Simulation summary

TaTiCo4Al4 (Cmmm, #65) | rVV10+SOC (remark: doubtful: it includes the strain energy of another functional's geometry) | ΔE_mix vs. I4/mmm TiCo2Al2 and I4/mmm TaCo2Al2 -6.771 meV per atom